Computed values

When the tetragonal (P42/nmc) phase of ZrO2 doped with Gd on 6.25% of cation sites, with 1.56% of the O sites vacant for charge compensation (clamped to the polar phase's (001) plane at 0% biaxial strain, in its own lowest orientation, one quasi-random Zr30Gd2O63 cell) is calculated with HSE06 on r2SCAN+rVV10 geometries (remark: not checked against measurements; 4f levels left out), the theoretical band-gap energy (counting any defect levels) is 5.64 eV.

When RuO4 adsorbed on a full inhibitor layer of 1,2,4-triazole (bound by triazole + OH* → C2H2N3* + H2O; 3.4 per nm²) on amorphous SiO2 with 4.1 OH per nm² (1.45 nm² cell) is calculated with transition-state theory on r2SCAN+rVV10 (remark: not checked against measurements; one patch of a glass that a learned potential made; the slab has a lower form; with estimated vibrations), the Arrhenius E_a for molecular desorption at 250 °C is 0.43 eV, the log10 of the prefactor of molecular desorption in s⁻¹ at 250 °C is 15.4, the log10 of the rate constant for non-dissociative desorption in s⁻¹ at 150 °C is 10.3, the log10 of the rate constant for non-dissociative desorption in s⁻¹ at 250 °C is 11.3 and the log10 of the rate constant for non-dissociative desorption in s⁻¹ at 350 °C is 11.9.

We ran r2SCAN+rVV10 on H2 adsorbed on a full inhibitor layer of 3-hexyne (bound by hexyne → C6H9* + ½ H2; 2.7 per nm²) on clean Cu(111) surface (1.48 nm² cell) and found that its shortest distance from the molecule's H to the surface's Cu is 2.96 Å and its net Bader charge of the adsorbed molecule is -0.02 e.

When Ta(NH)F4 adsorbed on the nitrogen-terminated (10-11) face of epsilon-phase TaN is calculated with RPBE//rev-vdW-DF2 (remark: the same calculation in rev-vdW-DF2 missed its lab check; some starts fell apart, so it may be short-lived), the formation energy relative to Ta(s), HF(g), NH3(g) and H2(g) is -6.96 eV.

When a C atom (bonded to H and 2 C, and to Mo of the surface; C-C 1.44 to 1.46 Å, C-surface Mo 2.20 Å; one of 3 alike) of intact adsorbed PhSH on bare Mo(110) (coverage 0.89 per nm²) is calculated with r2SCAN+rVV10 (remark: at best metastable, as a reacted form is lower), the d_C-H is 1.08 Å and the vertical position with respect to the top non-H surface atom prior to adsorption is 2.3 Å.

When H atom loss from gaseous NiHF to form NiF is calculated with PBE0-D3(BJ)//ωB97X-D3(BJ) (remark: not checked against measurements), the dissociation energy at 0 K is 2.81 eV.

We ran B2GP-PLYP-D3(BJ)//ωB97X-D3(BJ) on the gas-phase ion-pair formation e⁻ + LaCl2(NMe2) → LaCl2⁺ + NMe2⁻ + e⁻ (remark: not checked against measurements) and found that its reaction threshold energy from thermochemistry at 0 K is 9.22 eV.

We ran PBEsol ΔSCF on r2SCAN+rVV10 geometries on a C atom (bonded to 3 H and N; one of 2 alike) of intact adsorbed HNMe2 on bare AlN(10-10) (coverage 1.08 per nm²) (remark: not checked against measurements) and found that its core-level C 1s binding-energy shift (relative to C bonded to 3 H and N in gaseous HNMe2) is -0.02 eV.

When the gas-phase dissociative electron attachment e⁻ + Ru(C2Me2)(CO)4 → Ru(C2Me2)(CO)3⁻ + CO (C2Me2: 2-butyne) is calculated with ωB97M-V//ωB97X-D3(BJ) (remark: not checked against measurements), the reaction threshold energy from thermochemistry at 0 K is -0.27 eV.

When the point defect O_i in InGaZnO4 (P2/m) (Ga and Zn ordered in rows, charge +1, C1 but nearly Cs symmetry, atom: the defect's O, with 1 O and 2 In as neighbours) is calculated with r2SCAN meta-GGA (remark: a nearby empty level may soften the modes too much), the highest single-atom vibrational wavenumber with all other atoms frozen is 778 1/cm, the middle principal Einstein frequency of the atom with the rest of the lattice held fixed is 320 1/cm and the Einstein-oscillator wavenumber ν̃_E for one atom vibrating along its axis of smallest force constant in an otherwise rigid lattice is 288 1/cm.

We ran ωB97X-D3(BJ) on the pre-reaction complex in the gas-phase reaction of WCl5 with Si(OOH)(OSiH3)3 to give W(OOSi(OSiH3)3)Cl4 and HCl (doublet; second reactant: a molecular model of a hydroperoxide; surface modeled: silica) and found that its r(H–Cl) for the bond made in the reaction is 2.18 Å and its Mayer bond order for the hydrogen–chlorine bond established in the course of the reaction is 0.10.

We ran ωB97M-V/SMD//B3LYP-D4 with no outer waters on aqueous [As(H3SiO4)(OH)2] (trigonal pyramidal, singlet, ligand bound by 1 O, protonated at O ×3; ligand, in any protonation state: silicate) and found that its ε_HOMO is -10.250 eV, its energy of the lowest unoccupied molecular orbital (which may be diffuse) is 0.758 eV, its ΔG_solv (implicit solvent) is -113.4 kJ/mol and its molecular dipole moment is 9.06 D.

When the gas-phase reaction Y(C5Me5)3 → Y(C5Me5)2 + C5Me5 is calculated with ωB97M-V//PBE0-D3(BJ) (remark: not checked against measurements), the bond strength as the dissociation enthalpy at T = 298 K is 241.9 kJ/mol, the Gibbs energy change on reaction at 298 K and 1 bar is 159 kJ/mol, the Gibbs energy change on reaction at 500 K and 1 bar is 103 kJ/mol and the Gibbs energy change on reaction at 700 K and 1 bar is 49 kJ/mol.

We ran PBE0-D3(BJ)//ωB97X-D3(BJ) on the gas-phase dissociative ionization e⁻ + InMe2I → InMeI + CH3⁺ + 2 e⁻ (remark: not checked against measurements) and found that its reaction threshold energy from thermochemistry at 0 K is 12.51 eV.

When the dissociation of SiH2N(C(CH3)(NCH(CH3)2))(CH(CH3)2)* into iPr-amd* and SiH2* on Si-terminated NiSi2(111) (iPr-amd: N,N'-diisopropylacetamidinate) is calculated with optB88-vdW//rev-vdW-DF2 (remark: the same calculation in rev-vdW-DF2 missed its lab check), the energy barrier for the surface reaction from the adsorbed initial state is 0.75 eV.

When the aqueous cleavage of the Si-O bond of Si(OSiH3)2(CH3)-OSiH3 (a cluster model of a low-k organosilicate) by water (helped by NH4⁺) (3 further explicit waters, etchant at 1 mol/L, associative path) is calculated with PBE0-D3(BJ)/SMD//B3LYP-D4 (remark: this method missed its lab check; in ωB97M-V/SMD it lies below a neighboring minimum, so is no barrier from that side), the Gibbs energy of the Si–O cleavage/H-transfer transition state TS2 at 25 °C relative to the reactants at infinite separation is 101.3 kJ/mol.

When the reaction Ru(EtCp)2 → C14H17Ru* + H* (by C-H scission; Ru(EtCp)2 = bis(ethylcyclopentadienyl)ruthenium) at a full inhibitor layer of aniline (bound by aniline + OH* → C6H6N* + H2O; 3.6 per nm²) on wurtzite-type CoO(0001) surface with a bridging OH coverage of 5.7 nm⁻² (model of the native oxide of Co) (1.40 nm² cell, gas at 10 Pa) is calculated with transition-state theory on HSE06-D3(BJ)//r2SCAN+rVV10 (remark: not checked against measurements; an unconfirmed saddle; other bonds change too; with estimated vibrations), the decadic logarithm of the reverse reaction rate constant, k in s⁻¹, at 250 °C is 8.8.

We ran r2SCAN ΔSCF on HSE06 geometries on a Hf atom (bonded to 1 H at 1.80 Å and 5 O at 2.05 to 2.31 Å; bonded to the added H; 1.0 Å into the amorphous HfO2 from the interface) at interstitial H (charge -1; 0.5 Å into the amorphous SiO2 from the interface) in a stack of bilayer of a-HfO2 on top of a-SiO2 (remark: atoms' shifts narrowly missed their lab check; one small model of the interface; includes a wider rearrangement of the stack; the frozen core made Hf's shifts 21% too large in test molecules) and found that its Hf 4f chemical shift relative to the same atom in the absence of the defect is -0.41 eV.

We ran RPBE ΔSCF on r2SCAN+rVV10 geometries on a Si atom (in H4Si2; bonded to 2 H and Si, and to 3 Co of the surface; one of 2 alike) of reacted Si2H6 (split into H4Si2 (on Co) and 2 × H (on Co)) on clean Co(0001) surface (coverage 1.19 per nm²) (remark: its lab check passed, but had no case like this; other products may be lower) and found that its Si 2p3/2 core-level binding energy (CLBE, Fermi-level reference, aligned to one measured peak) is 99.43 eV.

When the initial uptake of MoO2Cl2 after the inhibitor 1,2,4-triazole (100 Pa; a full layer wherever it stays) on bare Mo(110) surface versus an amorphous Si3N4 surface with 4.3 NH2 per nm² and 4.3 NH per nm² (precursor at 10 Pa) is calculated with transition-state theory on optB88-vdW//r2SCAN+rVV10 (no better than guessing on published processes) (remark: r2SCAN+rVV10 missed its lab check on sticking probabilities; first steps on ideal surfaces, not a film's selectivity; one patch of a glass that a learned potential made; the limits are for a further step that takes 1 s or no time; the slab has a lower form; this approach missed its lab check on selectivity; uptake on Mo(110) may be too high), the lower limit of log10 r_uptake(Mo(110)) − log10 r_uptake(Si3N4) at 550 °C is 4.7 and the upper bound on log10 of the uptake-rate ratio, Mo(110) to Si3N4, at 550 °C is 7.3.

When a Ga atom (bonded to 4 O; 3.88 Å from the defect) at an O vacancy holding one H (charge -1; as H on metal; the missing O was bonded to 3 In and 1 Ga; nearest metals In at 1.8 Å, In at 2.4 Å, Ga at 2.6 Å, In at 3.5 Å and In at 3.6 Å) in amorphous multicomponent oxide with In, Ga and Zn cations in a mole ratio of 2:1:1 is calculated with r2SCAN meta-GGA (remark: such values missed their lab check; a learned potential made the glass; it may ionize in a larger cell; metals trap two of the electrons, and in HSE06 such forms are almost never as stable as charge +1; includes a lasting rearrangement of the glass), the ⁷¹Ga C_Q is -18.4 MHz and the asymmetry parameter η of the electric field gradient tensor is 0.82.

When the gas-phase silylation Ti(N(CH3)2)3Cp + Si2H6 → Ti(N(CH3)2)2(SiH3)Cp + SiH3N(CH3)2 is calculated with ωB97X-D3(BJ), the reacting Ti-N bond length in reactant 1 is 1.91 Å, the Mayer bond order (MBO) of the reactive Ti–N bond in the first reactant is 1.00, the net charge on the Ti atom in reactant 1 by Hirshfeld partitioning is 0.44 e, the Si-Si bond length (reacting bond, second reactant) is 2.33 Å, the order of the reacting silicon-silicon bond in the second reactant from Mayer analysis is 0.95 and the Hirshfeld charge of the reacting Si atom in the second reactant is 0.2 e.

When the gas-phase dissociation BCl2(acac)⁺ → BCl(acac) + Cl⁺ (acac: acetylacetonato) is calculated with ωB97M-V//ωB97X-D3(BJ) (remark: not checked against measurements), the 0 K dissociation energy is 7.09 eV.

We ran rev-vdW-DF2 on the reaction RuO(dmbd)* → Ru(dmbd)* + O* on Ru(0001) (dmbd: 2,3-dimethylbutadiene) (remark: this method missed its lab check) and found that its energy barrier for the surface reaction from the adsorbed initial state is 0.10 eV.